First-principles data

Na3LaCl6 in R-3, neutral Na interstitial, 30-atom cell by r2SCAN+D3(BJ)-ATM → net spin moment of the cell 1 μB, largest spin moment on one atom 0.286 μB
alpha-UO3(10-10) slab in No. 164, thickness t = 19.5 Å by N12-SX → ionization energy 8.38 eV
FeCr2Se4(010) slab in No. 12, thickness t = 3.6 Å by r2SCAN → work function 5.19 eV
MoPd8(110) slab in No. 139, thickness t = 17.4 Å by MGGAC → density of states within about 0.2 eV of the Fermi level 0.837 states/eV per atom
K2TeS3 in No. 14, Sb_Te, 1-in-4 replacement by r2SCAN → substitution energy 0.10 eV
Ni5CuAl4(110) slab in No. 123, thickness t = 8.1 Å by r2SCAN (remark: doubtful) → density of states within about 0.2 eV of the Fermi level 0.512 states/eV per atom
Cd3SnSe4 in I-42m, Li substituting for Sn, 1 in 4 by vdW-DF (remark: doubtful) → net spin moment of the cell 0.000 μB, largest spin moment on one atom 0.000 μB
LaIr3Zn2 in P6/mmm, neutral Zn interstitial, 36-atom cell, from the pure elements by PET-MAD-S 1.6 (machine-learned potential) → formation energy -0.20 eV
In2Sn5(100) slab in No. 71, thickness t = 5.0 Å by PBEsol (remark: doubtful) → density of states within about 0.2 eV of the Fermi level 0.642 states/eV per atom
Fe5Co7 in P3m1, Ir substituting for Co (site 7 of 7), 14.3% Ir by r2SCAN (remark: doubtful: the result may owe much to the strain of another method's geometry) → net spin moment of the cell 23.77 μB, largest spin moment on one atom 2.758 μB
V2ZnN(10-10) slab in No. 194, thickness t = 7.4 Å by BEEF-vdW → work function 4.31 eV
Ca2Bi2O7 in Imma, Zr substituting for Bi (site 1 of 2), 1 in 8 by HSE06 → calculated widest gap near the Fermi level 1.125 eV, calculated gap between filled and empty levels 0.542 eV, net spin moment of the cell 1 μB, largest spin moment on one atom 0.414 μB
Ti2CSb(11-20) slab in No. 166, thickness t = 8.0 Å by SevenNet-l3i5 (machine-learned potential) → surface energy 1.53 J/m²
Hf2RuZn(110) slab in No. 123, thickness t = 9.1 Å by HSE06 (remark: doubtful: it includes the strain energy of another functional's geometry) → surface energy 1.97 J/m²
Co4PtAl5 in No. 123, Co_Al^{0} (site 3 of 3), calculated in a cell of 40 atoms by SOGGA → density of states within about 0.4 eV of the Fermi level 0.550 states/eV per atom, spin polarisation near the Fermi level -12.62 %, net spin moment of the cell 3.619 μB, largest spin moment on one atom 1.660 μB
RhPS in No. 198 by PBEsol+DMFT → largest lasting moment of a d shell in the paramagnet 0.000 μB, largest instantaneous moment of a d shell 1.174 μB